With r2SCAN meta-GGA, we obtain for LaY₂Al₆ (P6/mmm, #191) an unscreened plasma frequency of 4.30 eV, a root-mean-square Fermi velocity of 5.82 ×10⁵ m/s, a figure of merit ρ_0λ of 17.1 ×10⁻¹⁶ Ω m², a smallest intraband plasma frequency of 3.62 eV, a ħω_p (max) of 5.39 eV and a resistivity–mean free path product along the best axis of 11.6 ×10⁻¹⁶ Ω m².
Calculations on Y₂Zn₃Ga₄Al (P4̄m2, #115) with r2SCAN meta-GGA yield an Y-site V_zz of 3.64 ×10²¹ V/m², an EFG asymmetry (Y) of 0.03, an Al-site V_zz of -1.39 ×10²¹ V/m², an EFG asymmetry (Al) of 0.00, a magnitude of C_Q(Al) of 4.93 MHz and a highest zero-field quadrupole resonance frequency of the Al nuclei of 1.48 MHz.
With r2SCAN meta-GGA, we obtain for YSc₂Zn₆ (P6/mmm, #191) an yttrium 4d occupation number per atom of 2.8, a centroid of the occupied Y 4d PDOS (E_F = 0) of -2.11 eV, a scandium 3d occupation number per atom of 2.1, a centroid of the occupied Sc 3d PDOS (E_F = 0) of -1.57 eV, a zinc 3d occupation number per atom of 9.9 and a centroid of the occupied Zn 3d PDOS (E_F = 0) of -7.32 eV.
Calculations on CaFeO₃ (P1̄, #2) with HSE06 hybrid DFT yield a calculated minimum direct band gap of 2.51 eV.
With r2SCAN meta-GGA, we obtain for ZnTiNb₂O₈ (P2, #3) a pressure derivative of the band gap of 2.4 meV/GPa, a calculated volume deformation potential of the band gap a_V of -0.41 eV, a calculated V(∂E_g^dir/∂V) of -0.90 eV and a hydrostatic bulk modulus of 172 GPa.
With r2SCAN+rVV10, we obtain for LaYBi (I4/mmm, #139) a m(La) of 0.15 μ_B and a m(Y) of 0.12 μ_B.
Calculations on Ca₆Ge₂NF (Fm3̄m, #225) with r2SCAN meta-GGA yield a stiffness coefficient c11 of 119 GPa, a stiffness coefficient c12 of 21.2 GPa and a stiffness coefficient c44 of 45.0 GPa.
With r2SCAN meta-GGA, we obtain for BaIr2SnSb (P21/m) a Ba-site V_zz of 3.52 ×10²¹ V/m², an EFG asymmetry (Ba) of 0.67, a magnitude of C_Q(Ba) of 20.1 MHz, a highest zero-field quadrupole resonance frequency of the Ba nuclei of 10.8 MHz, a Sn-site V_zz of -8.84 ×10²¹ V/m² and an EFG asymmetry (Sn) of 0.01.
With r2SCAN meta-GGA, we obtain for CaYGa₂Al₂ (P3̄m1, #164) a L* value of 74, an a* coordinate in CIELAB color space of -1, a CIE b* of 10 and a CIELAB chroma C* of 10.
Calculations on Y₈Si₃AsTe₃ (R3̄m, #166) with r2SCAN+rVV10 yield a bulk elastic modulus of 63 GPa.
Calculations on MgAl₄O₇ (C2/c, #15) with r2SCAN meta-GGA yield a V/N of 11 Å³ per atom.
Calculations on C₂₀H₁₇N₃ (P2₁, #4) with r2SCAN+rVV10 yield a shortest C–H distance of 1.08 angstrom, a shortest C–N distance of 1.16 angstrom and a distance between nearest carbon atoms of 1.37 angstrom.
With r2SCAN+U, we obtain for CrP3O9 (P-6c2) a calculated minimum direct band gap of 3.93 eV.
Calculations on RaAuF₆ (P1̄, #2) with r2SCAN meta-GGA yield a formation enthalpy of -2.3 eV atom⁻¹.
Calculations on Mn3Fe (P4/mmm) with r2SCAN meta-GGA yield a L* value of 83, an a* coordinate in CIELAB color space of -1, a CIE b* of 9 and a CIELAB chroma C* of 9.
Calculations on KTiCl₄ (C2/c, #15) with r2SCAN+U+rVV10 yield a Curie transition temperature of 2.4 K, a mean-field estimate of the ordering temperature of 7.7 K, a θ_CW of 7.7 K, a magnon bandwidth of 9.4 meV, a spin-wave exchange stiffness D of 6.1 meV Å² and an exchange stiffness constant of 0.01 pJ/m.